Computed values

- bismuth diselenide [No. 166]: r2SCAN+D3(BJ) theoretical band-gap energy 0.0 eV